Relaxed structures from a DFT study of the etch step (*O)3SiF + CHF3(g) → (*O)2SiF2 + *OCHF2 (CHF3 breaking the Si-O back bond) on amorphous SiO2 with 4.1 F per nm²

They can include metastable forms, forms that only their symmetry keeps from distorting, and reference structures, such as a clean host or a free molecule. Many lattices were held, and may come from another functional. Learned potentials proposed many of the starting structures, and made any amorphous part.

A slab (1 C, 9 F, 7 H, 54 O and 29 Si atoms), relaxed in r2SCAN+rVV10 with the first 34 atoms held:
100
Lattice="12.0481 0 0 -0.1842 12.0409 0 0 0 25" pbc="T T F"
H 6.495 8.504 6
H 1.397 2.37 6.221
H 5.891 4.253 6.189
H 11.44 11.547 6.235
O 0.269 11.591 6.618
O 0.771 2.226 6.933
O 8.161 3.645 7.092
H 10.633 4.226 7.212
Si 6.606 3.958 7.436
Si 6.571 8.685 7.449
Si 0.771 0.764 7.654
O 7.192 10.182 7.744
H 2.94 4.14 7.884
Si 9.444 3.98 8.027
O 5.941 2.668 8.148
O 7.549 7.546 8.092
O 5.076 8.57 8.086
O 2.237 0.405 8.21
O 6.488 5.182 8.481
O 9.145 0.083 8.704
O 11.695 0.874 8.784
O 9.067 5.368 8.81
O 3.884 10.753 8.875
O 9.703 2.679 8.951
Si 7.654 6.183 8.968
Si 7.948 10.878 9.001
Si 3.326 0.06 9.347
Si 10.2 1.178 9.301
Si 4.285 9.267 9.312
O 8.806 9.659 9.647
O 2.968 8.441 9.835
O 6.863 11.426 10.101
O 5.329 9.28 10.562
O 2.308 11.819 10.685
Si 3.009 4.297 9.326
O 3.013 5.892 9.466
O 4.473 1.162 9.66
Si 5.358 2.516 9.661
O 4.374 3.743 9.995
O 1.79 3.588 10.126
O 7.308 6.458 10.52
Si 2.847 7.023 10.576
O 6.531 2.631 10.787
O 10.346 1.101 10.903
Si 9.182 9.484 11.224
O 1.399 6.793 11.275
O 11.731 3.288 11.55
O 10.66 10.031 11.496
O 4.125 7.034 11.59
Si 1.3 3.313 11.65
O 9.009 7.967 11.739
Si 7.101 11.498 11.711
O 9.043 3.188 11.762
Si 10.456 2.371 11.915
Si 4.97 8.398 11.922
O 7.957 0.875 12.048
Si 7.609 2.448 11.982
Si 7.666 7.083 11.958
Si 2.004 0.292 12.134
O 8.144 10.351 12.102
O 1.972 1.928 12.194
O 0.317 11.824 12.349
O 6.405 7.95 12.522
O 1.731 4.577 12.608
Si 1.186 6.115 12.741
O 5.848 11.368 12.735
Si 11.413 10.614 12.801
O 3.998 9.266 12.874
O 7.988 5.923 13.027
O 11.721 6.082 13.348
O 0.232 9.358 13.33
O 2.748 11.621 13.257
O 10.729 1.836 13.402
O 7.082 2.814 13.477
O 1.93 7.194 13.713
H 3.96 3.664 13.791
O 10.368 11.258 13.876
Si 3.356 10.285 13.962
Si 1.135 8.48 14.353
Si 5.896 11.391 14.381
Si 10.267 0.713 14.458
F 9.201 4.219 14.546
Si 8.549 5.657 14.505
O 8.735 1.044 14.822
Si 7.377 1.923 14.822
C 3.628 3.674 14.833
O 6.183 0.847 14.943
Si 11.311 6.476 14.89
O 9.713 6.691 14.931
O 2.267 9.501 14.878
F 7.121 10.528 14.86
O 4.542 10.748 14.943
F 2.666 2.764 15.035
F 3.141 4.88 15.161
O 0.064 7.805 15.377
F 7.376 5.731 15.533
F 4.649 3.4 15.655
F 11.132 0.866 15.759
F 11.706 5.285 15.835
F 7.356 2.866 16.068

A slab (1 C, 9 F, 7 H, 54 O and 29 Si atoms), relaxed in r2SCAN+rVV10 with the first 34 atoms held:
100
Lattice="12.0481 0 0 -0.1842 12.0409 0 0 0 25" pbc="T T F"
H 6.495 8.504 6
H 1.397 2.37 6.221
H 5.891 4.253 6.189
H 11.44 11.547 6.235
O 0.269 11.591 6.618
O 0.771 2.226 6.933
O 8.161 3.645 7.092
H 10.633 4.226 7.212
Si 6.606 3.958 7.436
Si 6.571 8.685 7.449
Si 0.771 0.764 7.654
O 7.192 10.182 7.744
H 2.94 4.14 7.884
Si 9.444 3.98 8.027
O 5.941 2.668 8.148
O 7.549 7.546 8.092
O 5.076 8.57 8.086
O 2.237 0.405 8.21
O 6.488 5.182 8.481
O 9.145 0.083 8.704
O 11.695 0.874 8.784
O 9.067 5.368 8.81
O 3.884 10.753 8.875
O 9.703 2.679 8.951
Si 7.654 6.183 8.968
Si 7.948 10.878 9.001
Si 3.326 0.06 9.347
Si 10.2 1.178 9.301
Si 4.285 9.267 9.312
O 8.806 9.659 9.647
O 2.968 8.441 9.835
O 6.863 11.426 10.101
O 5.329 9.28 10.562
O 2.308 11.819 10.685
Si 2.941 4.27 9.352
O 2.973 5.867 9.501
Si 5.337 2.516 9.635
O 4.483 1.147 9.654
O 4.309 3.7 10.013
O 1.705 3.582 10.177
O 7.351 6.482 10.524
O 6.609 2.681 10.617
Si 2.864 7.026 10.593
O 10.261 1.048 10.905
Si 9.28 9.535 11.198
O 1.451 6.799 11.356
O 10.833 9.896 11.385
O 4.163 7.038 11.579
Si 1.276 3.255 11.723
Si 7.161 11.544 11.709
O 11.712 3.088 11.793
O 9.006 8.059 11.776
Si 7.524 2.556 11.939
O 9.034 3.147 11.88
Si 4.995 8.409 11.926
Si 10.372 2.209 12.04
Si 7.701 7.125 11.961
O 8.416 10.599 12.05
Si 2.054 0.281 12.15
O 7.721 0.986 12.178
O 2.027 1.905 12.237
O 0.358 11.8 12.319
O 6.431 7.974 12.52
O 1.718 4.531 12.655
Si 11.641 10.428 12.677
Si 1.233 6.08 12.797
O 5.995 11.12 12.753
H 4.866 4.032 12.882
O 4.031 9.246 12.912
F 4.933 2.026 12.976
O 8.046 5.971 13.022
O 0.612 9.238 13.067
O 6.768 3.3 13.183
O 2.789 11.606 13.271
C 5.424 3.246 13.403
O 11.752 6.114 13.36
O 10.407 1.489 13.476
O 2.035 7.062 13.834
O 10.658 10.872 13.894
Si 3.434 10.304 13.992
Si 1.29 8.445 14.318
Si 6.123 11.062 14.381
Si 10.697 0.316 14.542
F 9.255 4.225 14.506
Si 8.595 5.653 14.493
F 5.198 3.321 14.719
F 7.055 9.852 14.78
Si 11.336 6.566 14.881
O 9.735 6.711 14.944
O 2.367 9.486 14.918
O 4.638 10.811 14.941
O 6.948 0.354 15.005
F 0.009 0.656 15.265
O 0.067 7.943 15.271
F 7.417 5.685 15.519
O 9.526 0.291 15.637
F 11.793 5.442 15.883
Si 8.066 0.771 16.088
F 8.018 2.326 16.259
F 7.736 0.109 17.47

A slab (1 C, 9 F, 7 H, 54 O and 29 Si atoms), relaxed in r2SCAN+rVV10 with the first 34 atoms held:
100
Lattice="12.0481 0 0 -0.1842 12.0409 0 0 0 25" pbc="T T F"
H 6.495 8.504 6
H 1.397 2.37 6.221
H 5.891 4.253 6.189
H 11.44 11.547 6.235
O 0.269 11.591 6.618
O 0.771 2.226 6.933
O 8.161 3.645 7.092
H 10.633 4.226 7.212
Si 6.606 3.958 7.436
Si 6.571 8.685 7.449
Si 0.771 0.764 7.654
O 7.192 10.182 7.744
H 2.94 4.14 7.884
Si 9.444 3.98 8.027
O 5.941 2.668 8.148
O 7.549 7.546 8.092
O 5.076 8.57 8.086
O 2.237 0.405 8.21
O 6.488 5.182 8.481
O 9.145 0.083 8.704
O 11.695 0.874 8.784
O 9.067 5.368 8.81
O 3.884 10.753 8.875
O 9.703 2.679 8.951
Si 7.654 6.183 8.968
Si 7.948 10.878 9.001
Si 3.326 0.06 9.347
Si 10.2 1.178 9.301
Si 4.285 9.267 9.312
O 8.806 9.659 9.647
O 2.968 8.441 9.835
O 6.863 11.426 10.101
O 5.329 9.28 10.562
O 2.308 11.819 10.685
Si 3.012 4.296 9.329
O 3 5.892 9.463
O 4.471 1.164 9.66
Si 5.358 2.518 9.662
O 4.384 3.752 9.989
O 1.805 3.582 10.145
O 7.308 6.455 10.52
Si 2.847 7.022 10.575
O 6.538 2.621 10.783
O 10.344 1.098 10.904
Si 9.184 9.48 11.222
O 1.405 6.795 11.288
O 10.663 10.023 11.498
O 11.739 3.282 11.553
O 4.131 7.034 11.576
Si 1.311 3.311 11.668
O 9.01 7.963 11.736
Si 7.101 11.493 11.709
O 9.047 3.184 11.757
Si 10.461 2.369 11.912
Si 4.972 8.392 11.919
Si 7.613 2.444 11.977
Si 7.666 7.082 11.956
Si 2.003 0.287 12.136
O 7.955 0.868 12.066
O 8.146 10.348 12.101
O 1.962 1.918 12.215
O 0.316 11.816 12.352
O 6.408 7.949 12.522
O 1.721 4.575 12.63
O 5.844 11.351 12.725
Si 1.188 6.113 12.751
Si 11.41 10.61 12.804
O 3.998 9.253 12.878
O 8.001 5.923 13.026
O 0.228 9.356 13.344
O 2.744 11.607 13.259
O 10.723 1.836 13.404
O 11.717 6.093 13.355
O 7.103 2.814 13.476
F 4.798 5.175 13.71
O 1.928 7.189 13.731
O 10.358 11.258 13.874
Si 3.356 10.274 13.962
F 4.15 3.166 14.223
Si 1.134 8.478 14.363
Si 5.898 11.37 14.368
Si 10.274 0.713 14.462
Si 8.547 5.668 14.506
F 9.18 4.224 14.586
C 4.441 4.376 14.729
Si 7.379 1.911 14.81
F 7.126 10.505 14.84
O 6.2 0.823 14.933
O 8.753 1.066 14.869
Si 11.31 6.481 14.896
O 9.71 6.696 14.943
O 2.269 9.496 14.887
O 4.545 10.737 14.942
F 3.327 4.876 15.282
O 0.063 7.807 15.392
H 5.244 4.31 15.466
F 7.358 5.756 15.525
F 11.157 0.852 15.755
F 11.7 5.287 15.842
F 7.26 2.876 16.043

A slab (1 C, 9 F, 7 H, 54 O and 29 Si atoms), relaxed in r2SCAN+rVV10 with the first 34 atoms held:
100
Lattice="12.0481 0 0 -0.1842 12.0409 0 0 0 25" pbc="T T F"
H 6.495 8.504 6
H 1.397 2.37 6.221
H 5.891 4.253 6.189
H 11.44 11.547 6.235
O 0.269 11.591 6.618
O 0.771 2.226 6.933
O 8.161 3.645 7.092
H 10.633 4.226 7.212
Si 6.606 3.958 7.436
Si 6.571 8.685 7.449
Si 0.771 0.764 7.654
O 7.192 10.182 7.744
H 2.94 4.14 7.884
Si 9.444 3.98 8.027
O 5.941 2.668 8.148
O 7.549 7.546 8.092
O 5.076 8.57 8.086
O 2.237 0.405 8.21
O 6.488 5.182 8.481
O 9.145 0.083 8.704
O 11.695 0.874 8.784
O 9.067 5.368 8.81
O 3.884 10.753 8.875
O 9.703 2.679 8.951
Si 7.654 6.183 8.968
Si 7.948 10.878 9.001
Si 3.326 0.06 9.347
Si 10.2 1.178 9.301
Si 4.285 9.267 9.312
O 8.806 9.659 9.647
O 2.968 8.441 9.835
O 6.863 11.426 10.101
O 5.329 9.28 10.562
O 2.308 11.819 10.685
Si 3.013 4.299 9.328
O 3.011 5.894 9.466
O 4.472 1.162 9.658
Si 5.357 2.516 9.661
O 4.381 3.749 9.989
O 1.801 3.594 10.142
O 7.309 6.456 10.52
Si 2.849 7.024 10.578
O 6.539 2.621 10.779
O 10.348 1.1 10.903
Si 9.18 9.482 11.224
O 1.405 6.796 11.287
O 11.736 3.289 11.55
O 10.658 10.027 11.502
O 4.128 7.036 11.59
O 9.049 3.19 11.743
Si 1.307 3.317 11.664
O 9.009 7.965 11.737
Si 7.102 11.499 11.708
Si 10.461 2.374 11.908
Si 4.972 8.398 11.922
Si 7.618 2.448 11.97
Si 7.666 7.082 11.957
Si 1.998 0.292 12.133
O 7.962 0.872 12.058
O 8.14 10.347 12.102
O 1.956 1.921 12.199
O 0.312 11.819 12.351
O 6.408 7.952 12.522
O 1.717 4.578 12.629
O 5.843 11.369 12.726
Si 1.185 6.115 12.75
Si 11.407 10.615 12.807
O 4.003 9.265 12.88
O 7.993 5.925 13.03
O 0.225 9.361 13.346
O 2.74 11.617 13.258
O 10.714 1.845 13.403
O 11.714 6.098 13.353
O 7.114 2.823 13.467
O 1.926 7.19 13.732
F 4.192 3.155 13.926
O 10.355 11.266 13.877
Si 3.353 10.284 13.961
Si 1.132 8.481 14.363
Si 5.889 11.396 14.368
Si 10.265 0.722 14.461
Si 8.536 5.678 14.515
F 9.17 4.233 14.595
Si 7.376 1.931 14.806
F 7.118 10.539 14.849
O 6.18 0.854 14.929
O 8.741 1.069 14.863
Si 11.305 6.486 14.893
O 9.707 6.705 14.937
O 2.268 9.501 14.884
O 4.538 10.759 14.942
C 3.626 3.351 15.13
F 2.463 2.687 15.158
F 3.368 4.659 15.262
O 0.061 7.809 15.392
F 7.355 5.782 15.535
F 11.144 0.866 15.756
F 11.694 5.29 15.838
H 4.29 3.004 15.926
F 7.258 2.886 16.045

A slab (1 C, 9 F, 7 H, 54 O and 29 Si atoms), relaxed in r2SCAN+rVV10 with the first 34 atoms held:
100
Lattice="12.0481 0 0 -0.1842 12.0409 0 0 0 25" pbc="T T F"
H 6.495 8.504 6
H 1.397 2.37 6.221
H 5.891 4.253 6.189
H 11.44 11.547 6.235
O 0.269 11.591 6.618
O 0.771 2.226 6.933
O 8.161 3.645 7.092
H 10.633 4.226 7.212
Si 6.606 3.958 7.436
Si 6.571 8.685 7.449
Si 0.771 0.764 7.654
O 7.192 10.182 7.744
H 2.94 4.14 7.884
Si 9.444 3.98 8.027
O 5.941 2.668 8.148
O 7.549 7.546 8.092
O 5.076 8.57 8.086
O 2.237 0.405 8.21
O 6.488 5.182 8.481
O 9.145 0.083 8.704
O 11.695 0.874 8.784
O 9.067 5.368 8.81
O 3.884 10.753 8.875
O 9.703 2.679 8.951
Si 7.654 6.183 8.968
Si 7.948 10.878 9.001
Si 3.326 0.06 9.347
Si 10.2 1.178 9.301
Si 4.285 9.267 9.312
O 8.806 9.659 9.647
O 2.968 8.441 9.835
O 6.863 11.426 10.101
O 5.329 9.28 10.562
O 2.308 11.819 10.685
Si 3.011 4.295 9.327
O 2.999 5.889 9.467
O 4.47 1.164 9.661
Si 5.359 2.517 9.663
O 4.381 3.749 9.991
O 1.802 3.572 10.133
O 7.308 6.455 10.519
Si 2.847 7.023 10.577
O 6.53 2.625 10.793
O 10.344 1.095 10.902
Si 9.182 9.479 11.223
O 1.402 6.794 11.283
O 11.732 3.277 11.54
O 10.663 10.02 11.494
O 4.128 7.036 11.583
Si 1.299 3.309 11.652
O 9.008 7.963 11.737
Si 7.103 11.497 11.711
O 9.044 3.185 11.759
Si 10.454 2.365 11.912
Si 4.972 8.395 11.922
Si 7.61 2.446 11.986
Si 7.665 7.079 11.959
Si 2.001 0.287 12.134
O 7.961 0.872 12.05
O 8.146 10.349 12.102
O 1.968 1.926 12.222
O 0.314 11.819 12.34
O 6.407 7.951 12.522
O 1.715 4.571 12.615
Si 1.184 6.114 12.746
O 5.85 11.371 12.736
Si 11.417 10.604 12.796
O 4.002 9.265 12.876
O 7.992 5.921 13.028
O 0.247 9.354 13.323
O 2.743 11.619 13.261
O 10.731 1.83 13.399
O 11.717 6.09 13.35
O 7.101 2.807 13.487
O 1.932 7.185 13.725
F 4.526 4.89 13.758
O 10.374 11.247 13.874
Si 3.358 10.282 13.963
H 3.504 3.2 14.12
Si 1.14 8.477 14.355
Si 5.899 11.391 14.381
Si 10.276 0.703 14.454
Si 8.546 5.659 14.508
C 3.928 4.066 14.635
F 9.206 4.224 14.554
O 8.746 1.028 14.828
Si 7.393 1.916 14.829
Si 11.306 6.484 14.891
O 9.708 6.697 14.933
O 2.272 9.497 14.881
F 7.119 10.52 14.858
O 4.54 10.758 14.942
O 6.192 0.845 14.95
F 2.969 4.755 15.271
O 0.06 7.813 15.377
F 4.838 3.684 15.538
F 7.373 5.731 15.536
F 11.152 0.858 15.749
F 11.703 5.294 15.838
F 7.385 2.85 16.082

A slab (1 C, 9 F, 7 H, 54 O and 29 Si atoms), relaxed in r2SCAN+rVV10 with the first 34 atoms held:
100
Lattice="12.0481 0 0 -0.1842 12.0409 0 0 0 25" pbc="T T F"
H 6.495 8.504 6
H 1.397 2.37 6.221
H 5.891 4.253 6.189
H 11.44 11.547 6.235
O 0.269 11.591 6.618
O 0.771 2.226 6.933
O 8.161 3.645 7.092
H 10.633 4.226 7.212
Si 6.606 3.958 7.436
Si 6.571 8.685 7.449
Si 0.771 0.764 7.654
O 7.192 10.182 7.744
H 2.94 4.14 7.884
Si 9.444 3.98 8.027
O 5.941 2.668 8.148
O 7.549 7.546 8.092
O 5.076 8.57 8.086
O 2.237 0.405 8.21
O 6.488 5.182 8.481
O 9.145 0.083 8.704
O 11.695 0.874 8.784
O 9.067 5.368 8.81
O 3.884 10.753 8.875
O 9.703 2.679 8.951
Si 7.654 6.183 8.968
Si 7.948 10.878 9.001
Si 3.326 0.06 9.347
Si 10.2 1.178 9.301
Si 4.285 9.267 9.312
O 8.806 9.659 9.647
O 2.968 8.441 9.835
O 6.863 11.426 10.101
O 5.329 9.28 10.562
O 2.308 11.819 10.685
Si 3.011 4.297 9.326
O 3.015 5.892 9.465
O 4.473 1.162 9.659
Si 5.359 2.515 9.661
O 4.376 3.744 9.995
O 1.794 3.589 10.131
O 7.309 6.457 10.52
Si 2.848 7.023 10.575
O 6.535 2.627 10.784
O 10.346 1.102 10.903
Si 9.183 9.484 11.223
O 1.401 6.789 11.275
O 10.661 10.032 11.496
O 11.734 3.286 11.552
O 4.127 7.034 11.589
Si 1.303 3.314 11.654
O 9.011 7.967 11.736
Si 7.101 11.498 11.71
O 9.044 3.187 11.763
Si 10.457 2.371 11.916
Si 4.971 8.398 11.922
Si 7.609 2.447 11.981
Si 7.668 7.084 11.957
Si 2.003 0.291 12.135
O 7.957 0.873 12.054
O 8.143 10.349 12.101
O 1.974 1.927 12.199
O 0.316 11.825 12.351
O 6.406 7.951 12.521
O 1.733 4.577 12.613
Si 1.188 6.116 12.743
O 5.845 11.365 12.73
Si 11.409 10.617 12.803
O 3.998 9.265 12.874
O 7.994 5.926 13.028
O 0.226 9.362 13.339
O 2.748 11.621 13.259
O 10.726 1.839 13.406
O 11.724 6.081 13.352
O 7.077 2.816 13.472
O 1.931 7.199 13.711
H 3.855 3.547 13.932
O 10.356 11.264 13.871
Si 3.357 10.284 13.963
Si 1.134 8.483 14.356
Si 5.896 11.39 14.375
Si 10.261 0.717 14.461
Si 8.543 5.674 14.512
F 9.176 4.229 14.577
O 8.733 1.062 14.836
Si 7.367 1.929 14.82
F 7.128 10.532 14.849
O 6.179 0.846 14.935
Si 11.313 6.476 14.893
O 9.716 6.7 14.93
O 2.268 9.503 14.88
O 4.546 10.745 14.942
C 3.476 3.607 14.955
F 2.426 2.791 15.119
F 3.082 4.859 15.238
O 0.07 7.801 15.382
F 7.364 5.778 15.532
F 11.129 0.856 15.762
F 4.425 3.259 15.831
F 11.698 5.283 15.84
F 7.311 2.881 16.059

A slab (1 C, 9 F, 7 H, 54 O and 29 Si atoms), relaxed in r2SCAN+rVV10 with the first 34 atoms held:
100
Lattice="12.0481 0 0 -0.1842 12.0409 0 0 0 25" pbc="T T F"
H 6.495 8.504 6
H 1.397 2.37 6.221
H 5.891 4.253 6.189
H 11.44 11.547 6.235
O 0.269 11.591 6.618
O 0.771 2.226 6.933
O 8.161 3.645 7.092
H 10.633 4.226 7.212
Si 6.606 3.958 7.436
Si 6.571 8.685 7.449
Si 0.771 0.764 7.654
O 7.192 10.182 7.744
H 2.94 4.14 7.884
Si 9.444 3.98 8.027
O 5.941 2.668 8.148
O 7.549 7.546 8.092
O 5.076 8.57 8.086
O 2.237 0.405 8.21
O 6.488 5.182 8.481
O 9.145 0.083 8.704
O 11.695 0.874 8.784
O 9.067 5.368 8.81
O 3.884 10.753 8.875
O 9.703 2.679 8.951
Si 7.654 6.183 8.968
Si 7.948 10.878 9.001
Si 3.326 0.06 9.347
Si 10.2 1.178 9.301
Si 4.285 9.267 9.312
O 8.806 9.659 9.647
O 2.968 8.441 9.835
O 6.863 11.426 10.101
O 5.329 9.28 10.562
O 2.308 11.819 10.685
Si 2.941 4.27 9.352
O 2.971 5.867 9.501
Si 5.337 2.517 9.636
O 4.483 1.147 9.654
O 4.31 3.701 10.012
O 1.705 3.58 10.175
O 7.351 6.483 10.524
O 6.608 2.682 10.62
Si 2.863 7.025 10.593
O 10.261 1.048 10.905
Si 9.28 9.535 11.199
O 1.449 6.8 11.355
O 10.831 9.898 11.387
O 4.163 7.038 11.578
Si 1.277 3.254 11.722
Si 7.16 11.543 11.71
O 11.712 3.088 11.791
O 9.006 8.058 11.776
Si 7.524 2.556 11.94
O 9.034 3.147 11.876
Si 4.994 8.409 11.926
Si 10.372 2.209 12.038
Si 7.7 7.125 11.961
O 8.414 10.597 12.051
Si 2.054 0.28 12.15
O 7.722 0.985 12.178
O 2.027 1.905 12.236
O 0.358 11.8 12.32
O 6.43 7.974 12.52
O 1.718 4.53 12.653
Si 11.64 10.429 12.679
Si 1.232 6.08 12.796
O 5.992 11.122 12.752
O 4.029 9.246 12.911
F 4.948 2.017 12.98
H 4.863 4.025 12.989
O 8.045 5.972 13.022
O 0.609 9.238 13.069
O 6.777 3.298 13.192
O 2.788 11.605 13.272
O 11.752 6.111 13.361
O 10.406 1.491 13.475
C 5.443 3.219 13.452
O 2.034 7.061 13.832
O 10.656 10.874 13.896
Si 3.432 10.302 13.992
Si 1.289 8.444 14.318
Si 6.119 11.068 14.38
Si 10.689 0.317 14.543
F 9.271 4.224 14.49
Si 8.6 5.647 14.489
F 5.256 3.225 14.777
F 7.058 9.865 14.782
Si 11.336 6.563 14.883
O 9.735 6.709 14.945
O 2.367 9.484 14.919
O 4.636 10.807 14.941
O 6.932 0.365 15.003
F -0.006 0.659 15.277
O 0.067 7.94 15.272
F 7.425 5.664 15.519
O 9.51 0.292 15.629
F 11.792 5.439 15.887
Si 8.056 0.795 16.075
F 8.023 2.354 16.211
F 7.725 0.168 17.472

A slab (1 C, 9 F, 7 H, 54 O and 29 Si atoms), relaxed in r2SCAN+rVV10 with the first 34 atoms held:
100
Lattice="12.0481 0 0 -0.1842 12.0409 0 0 0 25" pbc="T T F"
H 6.495 8.504 6
H 1.397 2.37 6.221
H 5.891 4.253 6.189
H 11.44 11.547 6.235
O 0.269 11.591 6.618
O 0.771 2.226 6.933
O 8.161 3.645 7.092
H 10.633 4.226 7.212
Si 6.606 3.958 7.436
Si 6.571 8.685 7.449
Si 0.771 0.764 7.654
O 7.192 10.182 7.744
H 2.94 4.14 7.884
Si 9.444 3.98 8.027
O 5.941 2.668 8.148
O 7.549 7.546 8.092
O 5.076 8.57 8.086
O 2.237 0.405 8.21
O 6.488 5.182 8.481
O 9.145 0.083 8.704
O 11.695 0.874 8.784
O 9.067 5.368 8.81
O 3.884 10.753 8.875
O 9.703 2.679 8.951
Si 7.654 6.183 8.968
Si 7.948 10.878 9.001
Si 3.326 0.06 9.347
Si 10.2 1.178 9.301
Si 4.285 9.267 9.312
O 8.806 9.659 9.647
O 2.968 8.441 9.835
O 6.863 11.426 10.101
O 5.329 9.28 10.562
O 2.308 11.819 10.685
Si 2.941 4.269 9.352
O 2.969 5.866 9.5
Si 5.338 2.517 9.636
O 4.483 1.147 9.654
O 4.311 3.701 10.012
O 1.706 3.578 10.176
O 7.352 6.482 10.524
O 6.614 2.683 10.614
Si 2.862 7.025 10.593
O 10.257 1.048 10.906
Si 9.282 9.536 11.198
O 1.45 6.799 11.356
O 10.835 9.892 11.385
O 4.163 7.037 11.576
Si 1.276 3.253 11.722
Si 7.161 11.543 11.71
O 11.711 3.086 11.791
O 9.004 8.061 11.777
Si 7.522 2.558 11.941
O 9.034 3.145 11.891
Si 4.993 8.408 11.925
Si 10.373 2.206 12.042
Si 7.699 7.126 11.96
O 8.423 10.605 12.049
Si 2.055 0.279 12.151
O 7.711 0.987 12.182
O 2.024 1.903 12.237
O 0.36 11.796 12.319
O 6.428 7.973 12.519
O 1.717 4.529 12.653
Si 11.644 10.423 12.677
Si 1.233 6.078 12.797
O 5.999 11.107 12.754
H 4.868 4.059 12.891
O 4.027 9.244 12.909
F 4.917 2.051 12.954
O 8.046 5.974 13.022
O 0.614 9.232 13.067
O 6.762 3.306 13.18
O 2.79 11.605 13.273
C 5.419 3.26 13.399
O 11.753 6.111 13.362
O 10.413 1.486 13.478
O 2.037 7.057 13.834
O 10.663 10.869 13.896
Si 3.434 10.301 13.992
Si 1.292 8.441 14.318
Si 6.128 11.038 14.381
Si 10.708 0.313 14.544
Si 8.568 5.69 14.511
F 9.179 4.242 14.576
F 5.194 3.316 14.716
F 7.044 9.815 14.775
Si 11.332 6.566 14.881
O 9.733 6.727 14.94
O 2.368 9.483 14.919
O 4.64 10.802 14.94
O 6.966 0.321 15.01
F 0.022 0.653 15.261
O 0.071 7.938 15.273
F 7.378 5.798 15.519
O 9.543 0.292 15.645
F 11.776 5.44 15.886
Si 8.075 0.742 16.1
F 8.001 2.293 16.291
F 7.755 0.057 17.473

A slab (1 C, 9 F, 7 H, 54 O and 29 Si atoms), relaxed in r2SCAN+rVV10 with the first 34 atoms held:
100
Lattice="12.0481 0 0 -0.1842 12.0409 0 0 0 25" pbc="T T F"
H 6.495 8.504 6
H 1.397 2.37 6.221
H 5.891 4.253 6.189
H 11.44 11.547 6.236
O 0.269 11.59 6.618
O 0.771 2.226 6.933
O 8.161 3.645 7.092
H 10.634 4.226 7.212
Si 6.606 3.958 7.436
Si 6.571 8.685 7.449
Si 0.771 0.764 7.654
O 7.192 10.182 7.744
H 2.94 4.14 7.884
Si 9.444 3.98 8.027
O 5.941 2.668 8.148
O 7.549 7.546 8.092
O 5.076 8.57 8.086
O 2.237 0.405 8.21
O 6.488 5.182 8.481
O 9.145 0.083 8.704
O 11.695 0.874 8.784
O 9.067 5.368 8.81
O 3.884 10.753 8.875
O 9.703 2.679 8.951
Si 7.654 6.183 8.968
Si 7.948 10.878 9
Si 3.326 0.06 9.346
Si 10.2 1.178 9.301
Si 4.285 9.267 9.312
O 8.806 9.659 9.647
O 2.968 8.441 9.835
O 6.863 11.426 10.101
O 5.329 9.28 10.562
O 2.308 11.819 10.685
Si 2.939 4.275 9.348
O 2.962 5.873 9.496
Si 5.331 2.522 9.637
O 4.482 1.147 9.658
O 4.308 3.707 9.995
O 1.707 3.586 10.178
O 7.353 6.485 10.523
O 6.589 2.684 10.642
Si 2.863 7.026 10.594
O 10.263 1.04 10.904
Si 9.277 9.534 11.199
O 1.45 6.805 11.359
O 10.827 9.904 11.387
O 4.16 7.041 11.578
Si 1.283 3.26 11.724
Si 7.16 11.544 11.708
O 9.042 3.146 11.849
O 11.718 3.081 11.782
O 9.008 8.057 11.778
Si 7.533 2.556 11.938
Si 4.995 8.404 11.925
Si 10.377 2.21 12.028
Si 7.701 7.123 11.96
Si 2.054 0.285 12.148
O 8.407 10.591 12.054
O 7.727 0.985 12.179
O 2.033 1.908 12.239
O 0.357 11.808 12.323
O 6.433 7.973 12.522
O 1.694 4.534 12.664
Si 11.636 10.437 12.677
Si 1.227 6.086 12.798
O 5.988 11.134 12.754
O 4.036 9.247 12.914
F 4.869 4.249 13.029
O 8.06 5.97 13.019
O 0.605 9.247 13.071
F 4.98 2.071 13.151
O 6.86 3.285 13.242
O 2.788 11.607 13.27
O 11.743 6.132 13.361
O 10.405 1.501 13.472
C 5.558 3.235 13.607
O 2.024 7.066 13.841
O 10.651 10.883 13.894
Si 3.43 10.302 13.988
Si 1.282 8.451 14.319
F 9.357 4.219 14.44
Si 6.111 11.076 14.38
Si 10.685 0.327 14.536
Si 8.633 5.617 14.468
H 5.445 3.286 14.691
F 7.062 9.886 14.791
Si 11.336 6.574 14.885
O 2.364 9.489 14.919
O 4.63 10.812 14.943
O 6.907 0.382 15.014
O 9.731 6.699 14.964
F 12.03 0.665 15.285
O 0.058 7.956 15.277
F 7.455 5.546 15.498
O 9.498 0.305 15.618
F 11.812 5.453 15.884
Si 8.05 0.81 16.066
F 8 2.374 16.183
F 7.727 0.206 17.476
